Computed values

compound	symmetry	method	result
KLa5LiMoO18Tc4	#4	HSE06 hybrid DFT	largest atom-resolved magnetic moment 1.60 Bohr magnetons; saturation magnetization 0.00 T; energy change from FM to the most stable non-FM ordering -193 meV per magnetic atom
CNTi6	#163	r2SCAN meta-GGA	V/N 14 Å^3/atom
N4Si2Ti	#164	r2SCAN meta-GGA	formation enthalpy -1.3 eV/atom
Ca2N2Sn	#64	r2SCAN meta-GGA	modulus of rigidity 56 GPa; Young's modulus 137 GPa